DFT results

Task: estimate the HSE06 on r2SCAN geometries result for an In atom (bonded to 5 O; 2.87 Å from the defect) at an O vacancy (charge +2; the missing O was bonded to 1 In, 1 Ga and 1 Zn; nearest metals Ga at 1.7 Å, Zn at 2.4 Å, In at 2.9 Å, Zn at 3.1 Å and In at 3.6 Å) in a-InGaZnO4 (cooling rate 270 K/ps) (remark: such values missed their lab check, which had only other elements; a learned potential made the glass; the structure isn't a minimum in HSE06).
Answer: ¹¹⁵In NQCC (C_Q) 323 MHz